First-principles data

## a-InGaZnO$_{4}$ cooled at a rate of 3 × 10¹² K/s, Ga atom (bonded to 4 O; 3.51 Å from the defect) at an O vacancy holding two H (charge +2; as one H on metal and a hydroxyl; the missing O was bonded to 1 In, 1 Ga and 2 Zn; nearest metals Ga at 1.9 Å, Zn at 2.1 Å, Zn at 2.5 Å, In at 2.6 Å and Ga at 3.5 Å)
LAK on r2SCAN geometries results
remark: such values missed their lab check; a learned potential made the glass; includes a lasting rearrangement of the glass
quadrupole coupling C_Q of ⁷¹Ga: 9.0 MHz

## an isolated pair of neutral Co and Ru atoms, lowest electronic state found, classical scattering by the repulsive part of the potential, Ru striking Co at rest, by laboratory energy
scalar-relativistic r2SCAN results
remark: not checked against measurements
nuclear stopping cross section (at 271 eV): 461 eV Å²
nuclear stopping cross section (at 814 eV): 901 eV Å²
nuclear stopping cross section (at 2715 eV): 1730 eV Å²
nuclear stopping cross section (at 8145 eV): 2810 eV Å²

## diamond cubic Si (Fd$\bar{3}$m, no. 227), N–Al defect pair (N$_{Si}$–Al$_{Si}$), charge 0, atom: Al with 1 N at 2.12 Å and 3 Si at 2.47 Å, part of the defect
r2SCAN ΔSCF results
remark: such values missed their lab check, which had only other elements; one k-point can split like atoms by about 0.3 eV
core-level Al 2p binding-energy shift (relative to Al on Si's site at charge -1): 1.60 eV
initial-state part of the Al 2p shift (relative to Al on Si's site at charge -1): 1.50 eV
final-state (screening) part of the Al 2p shift (relative to Al on Si's site at charge -1): 0.10 eV

## decomposition of surface-bound HN(CH$_{3}$)$_{2}$ to surface-bound N(CH$_{3}$)$_{2}$ and hydrogen adatom on Mo(111)
r2SCAN+rVV10//rev-vdW-DF2 results
remark: the same calculation in rev-vdW-DF2 missed its lab check
activation barrier from the adsorbed reactant: 0.82 eV
energy of the transition state relative to the gas-phase reactant: -0.63 eV

## a shorted capacitor of polar (Pca21) Hf0.5Zr0.5O2 (001) between Ag(111) electrodes, 8 cation planes thick, ordered alloy, fcc Ag strained to fit the film, abrupt single-domain model, polarization counted from cubic fluorite
RPBE on r2SCAN+rVV10 geometries results
remark: the same calculation in HSE06 missed its lab check
electron barrier (interface that the polarization points away from): 1.69 eV
electron barrier (interface that the polarization points toward): 1.86 eV
hole barrier (interface that the polarization points away from): 2.47 eV
hole barrier (interface that the polarization points toward): 2.30 eV

## [Ti(H$_{3}$SiO$_{4}$)(OH)$_{2}$(H$_{2}$O)$_{3}$]⁺ cation in water, distorted octahedral, singlet, ligand bound by 1 O, protonated at O ×3; ligand, in any protonation state: silicate
ωB97M-V/SMD//B3LYP-D4 with no outer waters results
intrinsic atomic orbital charge on Ti: 1.50 e
intrinsic atomic orbital charge on the H3SiO4 ligand: -0.36 e
mean intrinsic atomic orbital charge per water ligand: 0.17 e
mean intrinsic atomic orbital charge per hydroxide ligand: -0.32 e
intrinsic atomic orbital charge on the most positive H: 0.444 e

## reaction Fe(CO)$_{3}$(N$_{2}$)(g) → Fe(CO)$_{3}$(g) + N$_{2}$(g)
PBE0-D3(BJ)//ωB97X-D3(BJ) results
remark: not checked against measurements
bond dissociation energy at 0 K: 0.67 eV

## monoclinic HfO2 (P21/c), interstitial C, charge +3, spin 1/2, about C1 symmetry, nucleus: Hf with 7 O at 2.01 to 2.33 Å, 4.52 Å from the atom with the most spin
DD-PBE0 on HSE06 geometries results
remark: this charge is never the stable one
net spin on the atom (in its Voronoi cell): 0.005 electrons

## zinc blende AlN with Gd on 33.3% of the cation sites, stress-free, one quasi-random Al32Gd16N48 cell
r2SCAN+rVV10 results
remark: not checked against measurements
energy relative to the wurtzite phase: 83.9 meV per formula unit

## hydrogen at an interstitial site near the junction of orthorhombic-phase Hf$_{0.5}$Zr$_{0.5}$O$_{2}$(100) and amorphous SiO$_{2}$, 2.7 Å from interface 2 in a-SiO$_{2}$, bonded to 1 O for q = +1 and to 1 Si + 1 Zr for q = -1
HSE06 results
remark: one site in one model; a metastable level; its depth differs with its charge; this method missed its lab check; includes rebonding
vertical level above valence band of orthorhombic Hf0.5Zr0.5O2 (charge -1 to 0): 0.08 eV
relaxation energy after the vertical transition (charge -1 to 0): 2.26 eV
mass-weighted displacement ΔQ between the charge states (0/-1): 5.0 amu^½ Å

## an extra Na atom in amorphous In2O3, charge +1, mean over cells
r2SCAN+rVV10 on r2SCAN geometries results
remark: not checked against measurements; a learned potential made the glass
barrier to migrate 10 Å from its lowest site: 2.13 eV

## gas-phase dissociation VCl3(NHMe) → VCl3 + NHMe
r2SCAN-D4//ωB97X-D3(BJ) results
remark: not checked against measurements
bond dissociation energy at 0 K: 3.06 eV